P-4m2 AlInAs2(100) [zincblende (110)] on Pm-3m Sr3BiN(110); r2SCAN+rVV10 with HSE06 band edges; valence-band offset (film minus the substrate) -1.04 eV; conduction-band offset (film minus the substrate) -0.371 eV
PtP₂(100) [Pa3̄]/MgO(100) [Fm3̄m] stack; r2SCAN+rVV10 with HSE06 band edges; valence-band offset (film minus the substrate) 0.636 eV; conduction-band offset (film minus the substrate) -4.30 eV
GeS(001) [Pnma]/TiCoSb(110) [F4̄3m] stack; r2SCAN+rVV10 with HSE06 band edges; valence-band offset (film minus the substrate) 0.151 eV; conduction-band offset (film minus the substrate) 0.440 eV
MgAl₂O₄(110) [Fd3̄m]/CsCl(110) [Pm3̄m] stack; r2SCAN+rVV10 with HSE06 band edges; valence-band offset (film minus the substrate) 0.0121 eV; conduction-band offset (film minus the substrate) 0.694 eV
CdP₂(010) [Pna2₁]/ZrO₂(100) [Pca2₁] stack, coincidence cell 2; r2SCAN+rVV10 with HSE06 band edges; valence-band offset (film minus the substrate) 4.20 eV; conduction-band offset (film minus the substrate) 0.815 eV
BaSnO₃(110) [Pm3̄m]/InGaAs₂(112) [P4̄m2] [zincblende (110)] stack, coincidence cell 3; r2SCAN+rVV10 with HSE06 band edges; valence-band offset (film minus the substrate) -3.11 eV; conduction-band offset (film minus the substrate) -1.08 eV
I-42d ZnGeAs2(100) on Cmcm Sr3Sn2O7(100); r2SCAN+rVV10 with HSE06 band edges; valence-band offset (film minus the substrate) 3.06 eV; conduction-band offset (film minus the substrate) -0.0457 eV
PbTiO₃(100) [P4mm]/KrF₂(101) [I4/mmm] stack; r2SCAN+rVV10 with HSE06 band edges; valence-band offset (film minus the substrate) 1.30 eV; conduction-band offset (film minus the substrate) -0.486 eV